Simulation summary

| crystal | space group | case | method | remark | result |
|---|---|---|---|---|---|
| Sc-doped wurtzite AlN with Sc on 25% of cation sites | - | (0001) film, biaxial strain ε = -1%, one quasi-random cation arrangement in an Al₃₆Sc₁₂N₄₈ cell | PBEsol | the same calculation in r2SCAN+rVV10 missed its lab check | square of the thickness-mode electromechanical coupling factor k_t 13.3 % |
| first intermediate in the aqueous cleavage of the Si-O bond of Si-OH at a corner of the cage Si4O6, whose other corners bear H (a cluster model of SiO2) by HF2⁻ | - | 3 further explicit waters, etchant at 1 mol/L, associative path; at this point: adduct | B3LYP-D4/C-PCM | - | distance between the central Si and the leaving O 1.673 Å; new Si–F bond length 1.692 Å; angle between the newly bound group and the leaving group at the reaction center 87 degrees |
| vanadium–manganese neutral-atom pair in isolation | - | pair energy minus the sum of the isolated-atom energies, lowest state found | scalar-relativistic PBE0 | not checked against measurements | potential energy of interaction with the atoms 1.1 Å apart 25.45 eV; potential energy of interaction with the atoms 1.2 Å apart 12.83 eV; potential energy of interaction with the atoms 1.3 Å apart 6.031 eV; potential energy of interaction with the atoms 1.4 Å apart 2.737 eV; potential energy of interaction with the atoms 1.5 Å apart 1.127 eV; potential energy of interaction with the atoms 1.6 Å apart 0.319 eV |
| ZnO (zinc(II) oxide) | - | Sn-on-Zn substitution, charge +1, spin 1/2, about C3v symmetry, nucleus: O with 4 Zn at 1.97 to 2.02 Å, 3.17 Å from the atom with the most spin | HSE06 | probably depends on the cell's size | l = 1 component of the spin population in the atom's PAW sphere 0.006 electrons |
| cyclo[CH(O)CHCH₂CHCHCH]* → cyclo[CCH(O)CHCHCHCH₂]* + H* on Rh(211) | - | - | rev-vdW-DF2 | not checked against measurements | reaction energy with each species adsorbed separately -0.32 eV |
| pristine Ru(0001) | - | reaction Ru(EtCp)(NC4H4) → Ru(EtCp)* + NC4H4* (Ru(EtCp)(NC4H4) = (ethylcyclopentadienyl)(pyrrolyl)ruthenium) at a full inhibitor layer of butanethiol (bound by BuSH → C4H9S* + ½ H2; 5.7 per nm²), less one molecule per cell,, 1.57 nm² supercell | optB88-vdW//r²SCAN+rVV10 | not checked against measurements; the inhibitors move aside, over an unknown barrier | reaction energy from the separated reactants to the adsorbed products 0.56 eV |
| 4H-silicon carbide | P6₃mc | N interstitial, 4H polytype, charge +2, spin 1/2, about Cs symmetry, nucleus: Si with 4 C at 1.84 to 1.90 Å, 2.65 Å from the atom with the most spin | HSE06 | - | integrated spin magnetization in the atom's Voronoi volume 0.058 electrons; N_s↑ − N_s↓ in the atom's PAW sphere 0.005 electrons; l = 1 component of the spin population in the atom's PAW sphere 0.038 electrons; N_d↑ − N_d↓ in the atom's PAW sphere 0.009 electrons |
| a free-standing (111) film of 4 cation layers cut from polar orthorhombic (Pca21) HfO2 | - | polar axis c, with 4 H2O taken up on each face and 1 × (H⁺ taken off on the positive face and H⁺ added on the negative face) per 45 Å² cell | LDA on r²SCAN+rVV10 geometries | not checked against measurements; some molecules are loosely bound and turn easily; sensitive to the arrangement of H | vacuum level of the positively polarized surface relative to the negatively polarized surface 0.88 eV |
| gas-phase dissociative electron attachment e⁻ + Si(tBu)F2 → SiF2 + tBu⁻ | - | - | CCSD(T)//ωB97X-D3(BJ) | not checked against measurements | thermochemical reaction threshold ΔE(0 K) 1.43 eV |
| allyl cation formation by electron impact in the gas phase (e + Zn(C3H5) → C3H5⁺ + Zn + 2e) | - | - | ωB97M-V//ωB97X-D3(BJ) | not checked against measurements | thermochemical reaction threshold ΔE(0 K) 8.04 eV |
| single N_Si defect 4.4 Å beneath the Si-terminated t-WSi₂(112) surface | - | off-site relaxation of N | RPBE on rescaled rev-vdW-DF2 geometries | the same calculation in rev-vdW-DF2 missed its lab check on pure metals | ΔE_sub (N from NH₃(g) − 3/2 H₂(g), Si to Si(s)) 4.40 eV |
| lithium–bismuth neutral-atom pair in isolation | - | lowest electronic state found, unrestricted calculation | scalar-relativistic r²SCAN | - | 2M_S at R = 0.9 Å 0.00; 2M_S at R = 1 Å 0.00; 2M_S at R = 1.1 Å 0.00; 2M_S at R = 1.2 Å 0.00; 2M_S at R = 1.3 Å 0.00; 2M_S at R = 1.4 Å 0.00 |